Simulation summary

BaLuF5 (C2/c, #15)
functional: DFT (r2SCAN)
heat of formation: -4.34 eV per atom

Y8Si3PTe3 (R-3m, #166)
functional: r2SCAN+rVV10
average Bader charge of Y: 1.62 e
average Bader charge of Si: -2.21 e
average Bader charge of P: -1.95 e
average Bader charge of Te: -1.47 e

BaSr2I6 (C2/m, #12)
functional: r2SCAN+rVV10 shifted to the HSE06 gap
energy at which direct absorption first reaches 1 per micrometre: 4.94 eV
computed excess of the optical onset over the energy gap: 0.50 eV
energy at which direct absorption first reaches 10 per micrometre: 5.29 eV
α_direct at λ = 589 nm: 0.00 per μm
photovoltaic efficiency limit of a 0.5 μm film from direct optical transitions: 0.0 %

CaGaGe3 (P2_1/m, #11)
functional: DFT (r2SCAN)
C11: 97.7 GPa
C12: 23.5 GPa
C13: 23.6 GPa
C22: 137 GPa
C23: 46.3 GPa
C33: 103 GPa

C15H12O2S (P-1, #2)
functional: r2SCAN+rVV10
bulk modulus B: 12 GPa

Ti6Au2ON (Fm-3m)
functional: DFT (r2SCAN)
interband part of Im ε(ω) at a photon energy of 3 eV: 9.7
interband part of Im ε(ω) at a photon energy of 5 eV: 7.2

Mg2CuGa (Cmcm)
functional: DFT (r2SCAN)
n(Cu 3d) per atom summed over filled states: 9.8
barycentre of the filled part of the Cu 3d band referenced to the Fermi energy: -3.27 eV
n(Ga 4s) per atom summed over filled states: 1.6
barycentre of the filled part of the Ga 4s band referenced to the Fermi energy: -6.67 eV
n(Ga 4p) per atom summed over filled states: 3.5
barycentre of the filled part of the Ga 4p band referenced to the Fermi energy: -2.85 eV

Ag7NbS6 (Pc)
functional: DFT (r2SCAN)
computed band gap: 1.18 eV

FrLi2Cl3 (Pbcn, #60)
functional: r2SCAN+rVV10
computed minimum direct band gap: 5.89 eV
computed fundamental gap including spin–orbit effects: 5.82 eV
computed lowest direct bandgap including spin-orbit interaction: 5.82 eV

ScFe4In (F-43m, #216)
functional: DFT (r2SCAN)
DOS(EF): 0.84 per eV per atom

Zn2Ge2AsP3 (C2, #5)
functional: DFT (r2SCAN)
energy offset between the first and second valence bands: 0.01 eV

C38H30Cl2O2P2Ru (P-1)
functional: r2SCAN+rVV10
effective mass of electrons: 11.00 m_0